DFT results

Q: What does r²SCAN molecular dynamics give for the recoil ejection of Ge from the surface of Ge(100)-(2×1), with one H on each dimer atom (kick along the outward normal to the Ge atom, which has 4 Ge-Ge bonds to the surface and lies 2.72 Å below the highest atom, 1.28 nm² cell at 0 K, one trajectory after a recoil of 10.96 eV)?
A: The restoring force F acting on the recoiling Ge atom at 268.82 fs is 0.25 eV/Å.